DFT results

Calculations on an O atom (neighbours Zn at 1.98 Å (which has 4 O), In at 2.18 Å (5 O), In at 2.23 Å (6 O), Zn at 2.24 Å (3 O); 3.2 Å from the defect) at an O vacancy (charge 0; the missing O was bonded to 3 Zn; nearest metals Zn at 1.5 Å, Zn at 1.7 Å, Zn at 1.7 Å, Zn at 2.9 Å and Zn at 3.2 Å) in amorphous In-Zn-O with In:Zn = 1:2 (1 eV smearing, energy calibration from the experimental ZnO peak position) with r2SCAN with a full core hole (remark: such values missed their lab check; a learned potential made the glass) yield an O K-edge absorption onset at a cross section of 0.25 Mb of 531.50 eV, an O K-edge absorption centroid position in the 528–548 eV window of 538.15 eV, an oxygen K-edge absorption peak energy (1st of 2 peaks) of 533.1 eV and an absorption peak position E_peak at the O K edge (peak 2 of 2) of 546.2 eV.

Calculations on an O atom (neighbours Ga at 1.81 Å (which has 4 O), Zn at 1.93 Å (4 O), Ga at 1.93 Å (5 O); 3.43 Å from the defect) at an O vacancy (charge +2; the missing O was bonded to 2 Ga and 1 Zn; nearest metals Ga at 1.9 Å, Ga at 2.0 Å, Zn at 2.0 Å, Zn at 3.2 Å and Ga at 3.3 Å) in amorphous Ga-Zn-O with Ga:Zn = 2:1 (1 eV smearing, energy calibration from the experimental ZnO peak position) with r2SCAN with half a core hole (remark: such values missed their lab check; a learned potential made the glass; includes a lasting rearrangement of the glass) yield an O K-edge absorption onset at a cross section of 0.25 Mb of 532.38 eV, an O K-edge absorption centroid position in the 528–548 eV window of 539.27 eV, an oxygen K-edge absorption peak energy (1st of 3 peaks) of 534.4 eV, an absorption peak position E_peak at the O K edge (peak 2 of 3) of 538.0 eV and an energy position of peak 3 of 3 in the O K-edge absorption spectrum of 541.6 eV.

Calculations on an O atom (neighbours Ga at 1.94 Å (which has 5 O), Ga at 2.03 Å (6 O), In at 2.16 Å (5 O), In at 2.36 Å (6 O)) in amorphous In-Ga oxide (In:Ga = 1:2) (defect-free, quenched sample 7, 1 eV broadening, energy scale calibrated to ZnO's measured peak) with LAK with a full core hole on r2SCAN geometries (remark: such values missed their lab check; a learned potential made the glass) yield an O K-edge absorption onset at a cross section of 0.25 Mb of 531.96 eV, an O K-edge absorption centroid position in the 528–548 eV window of 538.49 eV, an oxygen K-edge absorption peak energy (1st of 4 peaks) of 534.9 eV, an absorption peak position E_peak at the O K edge (peak 2 of 4) of 538.4 eV, an energy position of peak 3 of 4 in the O K-edge absorption spectrum of 540.3 eV and an O K-edge XANES peak energy (peak 4 of 4) of 546.8 eV.

Calculations on an O atom (neighbours Ga at 1.90 Å (which has 5 O), In at 2.06 Å (5 O), In at 2.18 Å (6 O)) in a-InGaZnO4 at a low density of 5.53 g/cm³ (pristine, quenched model 6, 1 eV broadening, energies calibrated against the measured ZnO peak) with r2SCAN with a full core hole (remark: such values missed their lab check; a learned potential made the glass) yield an O K-edge absorption onset at a cross section of 0.25 Mb of 531.20 eV, an O K-edge absorption centroid position in the 528–548 eV window of 538.41 eV, an oxygen K-edge absorption peak energy (1st of 4 peaks) of 532.2 eV, an absorption peak position E_peak at the O K edge (peak 2 of 4) of 534.4 eV, an energy position of peak 3 of 4 in the O K-edge absorption spectrum of 537.9 eV and an O K-edge XANES peak energy (peak 4 of 4) of 543.4 eV.

Calculations on an O atom (neighbours Ga at 1.90 Å (which has 4 O), Zn at 1.99 Å (5 O), Ga at 2.00 Å (3 O); 2.53 Å from the defect) at an O vacancy (charge 0; the missing O was bonded to 3 Ga; nearest metals Ga at 2.2 Å, Ga at 2.3 Å, Ga at 2.3 Å, Zn at 2.8 Å and Ga at 3.1 Å) in amorphous In-Ga-Zn oxide (In:Ga:Zn = 1:4:1) (1 eV broadening, energy scale calibrated to ZnO's measured peak) with r2SCAN with a full core hole (remark: such values missed their lab check; a learned potential made the glass; includes a lasting rearrangement of the glass) yield an O K-edge absorption onset at a cross section of 0.25 Mb of 531.67 eV, an O K-edge absorption centroid position in the 528–548 eV window of 538.42 eV, an oxygen K-edge absorption peak energy (1st of 3 peaks) of 533.3 eV, an absorption peak position E_peak at the O K edge (peak 2 of 3) of 535.4 eV and an energy position of peak 3 of 3 in the O K-edge absorption spectrum of 539.0 eV.

With r2SCAN with half a core hole, we obtain for an O atom (of a hydroxyl; neighbours Zn at 2.07 Å (which has 4 O), In at 2.22 Å (6 O), In at 2.35 Å (6 O); H at 0.974 Å; 0.97 Å from the defect) at interstitial H (charge +1; as a hydroxyl; nearest metals Zn at 2.4 Å, In at 2.5 Å, Zn at 2.5 Å, In at 2.6 Å and Zn at 3.0 Å) in amorphous In-Zn-O with In:Zn = 1:3 (1 eV smearing, energy calibration from the experimental ZnO peak position) (remark: such values missed their lab check; a learned potential made the glass) an O K-edge absorption onset at a cross section of 0.25 Mb of 533.49 eV, an O K-edge absorption centroid position in the 528–548 eV window of 539.61 eV, an oxygen K-edge absorption peak energy (1st of 2 peaks) of 536.2 eV and an absorption peak position E_peak at the O K edge (peak 2 of 2) of 539.0 eV.

Calculations on an O atom (of a hydroxyl; neighbours In at 2.10 Å (which has 6 O), In at 2.11 Å (5 O), In at 2.25 Å (6 O); H at 0.991 Å; 0.99 Å from the defect) at interstitial H (charge +1; as a hydroxyl; nearest metals In at 2.3 Å, In at 2.6 Å, In at 2.7 Å, In at 2.9 Å and In at 3.3 Å) in amorphous 3:1:1 indium-gallium-zinc oxide (1 eV smearing, energy calibration from the experimental ZnO peak position) with r2SCAN with half a core hole (remark: such values missed their lab check; a learned potential made the glass; includes a lasting rearrangement of the glass) yield an O K-edge absorption onset at a cross section of 0.25 Mb of 533.57 eV, an O K-edge absorption centroid position in the 528–548 eV window of 540.51 eV, an oxygen K-edge absorption peak energy (1st of 3 peaks) of 536.0 eV, an absorption peak position E_peak at the O K edge (peak 2 of 3) of 541.4 eV and an energy position of peak 3 of 3 in the O K-edge absorption spectrum of 543.8 eV.

Calculations on an O atom (neighbours Zn at 2.00 Å (which has 4 O), Zn at 2.11 Å (4 O), In at 2.15 Å (6 O), In at 2.21 Å (5 O)) in amorphous In-Zn-O with In:Zn = 1:5 (pristine, quenched model 5, 1 eV broadening, energies calibrated against the measured ZnO peak) with r2SCAN with half a core hole (remark: such values missed their lab check; a learned potential made the glass) yield an O K-edge absorption onset at a cross section of 0.25 Mb of 531.14 eV, an O K-edge absorption centroid position in the 528–548 eV window of 538.35 eV, an oxygen K-edge absorption peak energy (1st of 3 peaks) of 533.2 eV, an absorption peak position E_peak at the O K edge (peak 2 of 3) of 535.0 eV and an energy position of peak 3 of 3 in the O K-edge absorption spectrum of 538.5 eV.